{"compound": "Hf2Zr5NbN8", "space_group": "P2/m", "system": "neutral Zr-on-Hf antisite defect (ZrHf), 32-atom cell, from the pure elements", "method": "r2SCAN+D3(BJ)", "remark": "doubtful: it includes the strain energy of another functional's geometry", "ΔE_f [eV]": -0.13}
{"compound": "NbCo3C4", "space_group": "Pm-3m", "method": "r2SCAN", "volume [Å3/atom]": 9.0}
{"compound": "LuBiO4", "space_group": "C2/c", "system": "(010) slab, 10.9 Å film", "method": "PBEsol", "ionization potential [eV]": 7.13}
{"compound": "CaNiCN", "space_group": "P4/nmm", "method": "MACE-MPA-0 (machine-learned potential)", "bulk modulus B [GPa]": 128}
{"compound": "CaMg2AsSb", "space_group": "P3m1", "system": "(11-20) surface, 9.0 Å film", "method": "MS-PBEl", "ionization potential [eV]": 4.35}
{"compound": "reidite (ZrSiO4)", "system": "Ga-for-Si substitution (GaSi), 1 in 10", "method": "MS0", "total magnetization of the cell [μ_B]": 1, "maximum local spin moment [μ_B]": 0.074}
{"compound": "ZrHgS2", "space_group": "R-3m", "method": "PET-MAD-S 1.6 (machine-learned potential)", "formation energy per atom [eV atom⁻¹]": -1.35}
{"compound": "MgLaAgIn", "space_group": "F-43m", "system": "(110) surface, 7.7 Å film", "method": "r2SCAN", "specific surface energy [J m⁻²]": 0.83}
{"compound": "ordered Hf0.5Ti0.5S2", "space_group": "P21", "system": "(100) slab, 5.8 Å film", "method": "PBEsol", "specific surface energy [J m⁻²]": 0.24}
{"compound": "RhTeCl", "space_group": "C2/m", "system": "two-dimensional crystal, 1 layer", "method": "r2SCAN+rVV10", "electron band mass [m_0]": 0.44}
{"compound": "ScI3", "space_group": "R-3", "system": "two-dimensional crystal, 2 layers", "method": "HSE06+D3", "ionization potential [eV]": 6.90}
{"compound": "NiO2", "space_group": "P63mc", "system": "two-dimensional crystal, 2 layers", "method": "r2SCAN+rVV10", "ionization potential [eV]": 8.54}
{"compound": "Sr2Cu3Al6", "system": "(10-10) film, about 13 Å thick (on the ordered crystal's own axes), with Ag for the outermost Cu", "method": "MGGAC", "remark": "doubtful", "N(E) within ~0.2 eV of E_F [states/eV per atom]": 0.337}
{"compound": "Hf3TiTa4Cr4", "space_group": "P2/m", "method": "SevenNet-0 (machine-learned potential)", "bulk modulus B [GPa]": 173}
{"compound": "Zr3NbC2N2", "space_group": "R-3m", "system": "(11-20) slab, 4.8 Å film", "method": "MACE-MPA-0 (machine-learned potential)", "specific surface energy [J m⁻²]": 2.82}
{"compound": "Li2TiO3", "space_group": "C2/c", "method": "HSEsol", "computed band-gap energy [eV]": 3.99}
{"compound": "SrRu2GeAs", "space_group": "I4mm", "system": "neutral Sr vacancy, 25-atom cell", "method": "HSE03", "N(E) within ~0.4 eV of E_F [states/eV per atom]": 0.438}
{"compound": "TlHgInCl6", "space_group": "P312", "system": "neutral H interstitial, 27-atom cell, from the pure elements", "method": "AM05", "remark": "doubtful: it includes the strain energy of another functional's geometry", "ΔE_f [eV]": 1.70}
{"compound": "Ni4Zn", "space_group": "R-3m", "system": "neutral Ni vacancy (next to 12 Ni), 35-atom cell, Ni-rich", "method": "PET-OMat-S (machine-learned potential)", "ΔE_f [eV]": 1.59}
{"compound": "Ti6Al2PN", "space_group": "C2/m", "method": "PBEsol", "aggregate compressional wave velocity V_P [km s⁻¹]": 7.459, "isotropic aggregate V_S [km s⁻¹]": 4.261, "θ_D from the mean sound velocity [K]": 572.1}
{"compound": "Y4AgSeS2", "space_group": "P2/m", "system": "Br-for-S substitution (BrS) (site 2 of 2), 1 in 8", "method": "HSE06", "N(E) within ~0.4 eV of E_F [states/eV per atom]": 0.450}
{"compound": "Cs2TeI4", "space_group": "I4/mmm", "system": "neutral missing I atom (VI), 28-atom cell", "method": "HSE06", "computed maximum gap around the Fermi energy [eV]": 1.517, "computed E_LUMO − E_HOMO [eV]": 1.517, "total magnetization of the cell [μ_B]": 1, "maximum local spin moment [μ_B]": 0.472}
{"compound": "Al2NP", "space_group": "Pmc21", "system": "(110) slab, 12.0 Å film", "method": "HSE06", "computed band-gap energy [eV]": 2.38}
{"compound": "Fe2Al", "space_group": "I41/amd", "system": "(110) slab, 3.8 Å film", "method": "PBEsol", "computed band-gap energy [eV]": 0.00}
{"compound": "full-Heusler MnCo2Si", "method": "PBEsol", "remark": "doubtful: the average over energy may be far from the value at the Fermi level itself, and can even change the other way", "spin polarization near the Fermi level [%]": 64.57}
{"compound": "Al2V2O7", "space_group": "C2/c", "method": "r2SCAN", "magnetic moment [μB/atom]": 0.18}
{"compound": "Sc3IrGa2Al3", "space_group": "P-62m", "system": "(10-10) slab, 5.7 Å film", "method": "HSE06", "remark": "doubtful: it includes the strain energy of another functional's geometry", "specific surface energy [J m⁻²]": 1.79}
{"compound": "Pb3S2Se", "space_group": "Immm", "method": "HSE06", "formation energy per atom [eV atom⁻¹]": -0.58}
{"compound": "Si4C", "space_group": "Imm2", "system": "neutral missing Si atom (VSi) (site 3 of 5), 30-atom cell", "method": "LDA", "N(E) within ~0.4 eV of E_F [states/eV per atom]": 0.092}
{"compound": "Cu2GaBSe4", "space_group": "Ama2", "method": "r2SCAN", "N(E) within ~0.4 eV of E_F [states/eV per atom]": 0.076}
{"compound": "wurtzite-stannite Cu2ZnSiSe4", "system": "C-for-Si substitution (CSi), 1 in 4", "method": "r2SCAN", "length of lattice vector a [angstrom]": 7.670, "b-axis length [angstrom]": 6.703, "unit-cell parameter c [angstrom]": 6.391, "average distance from the dopant site to its 4 nearest neighbors [angstrom]": 2.045, "change in average atomic volume [%]": -2.796}
{"compound": "MnFe3", "space_group": "P63/mmc", "method": "SevenNet-0 (machine-learned potential)", "single-crystal elastic constant C44 [GPa]": 72.95, "Poisson's ratio (Voigt–Reuss–Hill average)": 0.253, "aggregate compressional wave velocity V_P [km s⁻¹]": 5.202, "isotropic aggregate V_S [km s⁻¹]": 2.991, "θ_D from the mean sound velocity [K]": 448.2}